Simulation summary

crystal; space group; case; method; remark; overall reaction energy per atom removed [eV]
β-ZrF4(100) with one added ZrF4 unit; -; reaction Zr* + 4 F* + 4 CF3COOH(g) → Zr(CF3COO)4(g) + 4 HF(g) at the added Zr atom (originally bonded to 6 F), 1.54 nm² cell; RPBE//r²SCAN+rVV10; r2SCAN+rVV10 missed its lab check on which materials etch; 1.65
(111)-oriented CaF2 surface; -; reaction Ca* + 2 F* + CH3OH(g) → Ca vacancy + CaF(OCH3)(g) + HF(g) at a top Ca atom (originally bonded to 7 F), 1.52 nm² cell; HSE06-D3(BJ)//r²SCAN+rVV10; r2SCAN+rVV10 missed its lab check on which materials etch; 7.09
bulk crystalline PbF2; Fm-3m; etch reaction PbF2(s) + HBr(g) → PbFBr(g) + HF(g); HSE06-D3(BJ)//r²SCAN+rVV10; only r2SCAN+rVV10 has a lab check's verdict; 1.78
(10-10)-oriented LaCl3 surface; -; reaction La* + 3 Cl* + PF3(g) → La vacancy + LaCl3(PF3)(g) at a top La atom (originally bonded to 8 Cl), 1.96 nm² cell; r²SCAN+rVV10; not checked against measurements; 4.42